Computed values

With r2SCAN+rVV10, we obtain for ferroelectric t-PbZr0.5Ti0.5O3(001) (P4mm) between (001)-oriented aluminum plates with no voltage across them (16 cation planes thick, ending in (Zr,Ti)O2 below and PbO above, ordered alloy, fcc Al strained to fit the film, abrupt single-domain model, polarized toward the top interface, planes counted from the interface that the polarization points away from) (remark: not checked against measurements; an electrode reconstructed) a layer-resolved density of states at E_F for cation layer 13 of 0.00084 per eV per cation, a layer-resolved density of states at E_F for cation layer 14 of 0.0024 per eV per cation, a layer-resolved density of states at E_F for cation layer 15 of 0.022 per eV per cation and a layer-resolved density of states at E_F for cation layer 16 of 0.17 per eV per cation.
With r2SCAN+rVV10, we obtain for ferroelectric t-KNbO3(001) (P4mm) between (001)-oriented silver plates with no voltage across them (17 cation planes thick, ending in NbO2, fcc Ag strained to fit the film, started as one domain, polarity named as it started, planes counted from the interface that the polarization points away from) (remark: not checked against measurements; the film split into two opposed domains, so its polarization and field are only means) a layer-resolved density of states at E_F for cation layer 13 of 0.74 per eV per cation, a layer-resolved density of states at E_F for cation layer 14 of 0.0083 per eV per cation, a layer-resolved density of states at E_F for cation layer 15 of 0.57 per eV per cation, a layer-resolved density of states at E_F for cation layer 16 of 0.0076 per eV per cation and a layer-resolved density of states at E_F for cation layer 17 of 0.57 per eV per cation.